Within r2SCAN meta-GGA, iron nickel silicide (FeNi$_{14}$Si) [P4/mmm, #123] is found to have a mean density of states in a window of roughly ±0.4 eV centred on E$_{F}$ of 0.976 states/eV per atom, a spin polarisation near the Fermi level of -64.61 % and a maximum atom-resolved spin moment of 3.145 μ_B.

Within HISS+SOC, a (110)-oriented surface of intermetallic NbNi [P4/mmm, #123] (7.6 Å thick) (remark: doubtful: it includes the strain energy of another functional's geometry) is found to have a surface formation energy of 2.48 J/m^2.

Within DFT (PBEsol), a (100)-oriented surface of intermetallic Pt$_{5}$Ni$_{4}$ [C2/m, #12] (8.0 Å thick) is found to have a mean density of states in a window of roughly ±0.2 eV centred on E$_{F}$ of 1.658 states/eV per atom, a spin polarisation near the Fermi level of -54.23 % and a maximum atom-resolved spin moment of 0.882 μ_B.

Within r2SCAN+rVV10, a sheet of CrGe2F6 [P-1] (1 layer) is found to have a mean nearest-neighbor separation of 1.869 Å, a vertical distance between the top and bottom atoms of 4.421 Å, a cell length a of 4.706 Å and a b of 4.844 Å.

Within sX-LDA, RbNbCl6 [R-3] (remark: doubtful) is found to have a directionally averaged hole effective mass (harmonic mean) of 2.418 mₑ.

Within CAM-B3LYP, O-site S (site 4 of 4) in ordered Ba$_{0.5}$Ca$_{0.5}$CO$_{3}$ [P2$_{1}$/m, #11] (sublattice concentration 1/24) (remark: doubtful: the cell isn't fully relaxed) is found to have a theoretical maximum gap around the Fermi energy of 9.003 eV and a theoretical occupied-unoccupied gap of 9.003 eV.

Within r2SCAN+rVV10, a neutral Sc vacancy (12-fold site) in intermetallic Sc$_{3}$CoIn$_{2}$ [P4/mmm, #123] (24-atom supercell) is found to have a spin polarisation near the Fermi level of 11.80 %, a cell spin magnetic moment of 3.362 μ_B and a maximum atom-resolved spin moment of 1.557 μ_B.

O-site Cl in BaP$_{2}$O$_{4}$H$_{4}$ [Ccce, #68] (sublattice concentration 1/16) was studied in rVV10, where its ΔE$_{sub}$ equals 3.53 eV.

A Ba_Rb center in RbLaTl2Br6 [R3, rhombohedral] (1 in every 4 substituted) was studied in HSE06 hybrid DFT (remark: doubtful: it includes the strain energy of another functional's geometry), where its ΔE$_{sub}$ equals 0.75 eV.

A (100)-oriented surface of intermetallic Zr$_{2}$ZnIn [I4/mmm, #139] (6.5 Å thick) was studied in DFT-LDA (remark: doubtful: it includes the strain energy of another functional's geometry), where its surface formation energy equals 1.69 J/m^2.

Within BLYP, a neutral Sn vacancy (site 3 of 6) in ordered Sn$_{0.6}$Ge$_{0.3}$Si$_{0.1}$ [Cm, #8] (30-atom supercell) is found to have a mean density of states in a window of roughly ±0.4 eV centred on E$_{F}$ of 0.271 states/eV per atom.

Within DFT (PBEsol), Ga substituting for Pb in Th5Pb3 [P63/mcm] (1 in 12) is found to have a ΔE$_{sub}$ of 0.03 eV.

Si substituting for Ni in SrLaNiO4 [I4mm] (1 in 5) was studied in DFT (PBEsol) (remark: doubtful), where its ΔE$_{sub}$ equals -5.06 eV.

A nanosheet of zirconium tin platinum selenide (ZrSn$_{2}$PtSe$_{8}$) [C2, #5] (1 ML) was studied in BEEF-vdW, where its conduction-band effective mass equals 0.53 mₑ.

The (001) surface of CaPtGe [P21/c] (10.5 Å film) was studied in HSE06 hybrid DFT, where its theoretical band gap equals 0.00 eV.

A nanosheet of PbFAt was studied in HSE06 hybrid DFT, where its theoretical maximum gap around the Fermi energy equals 2.501 eV and its theoretical occupied-unoccupied gap equals 2.501 eV.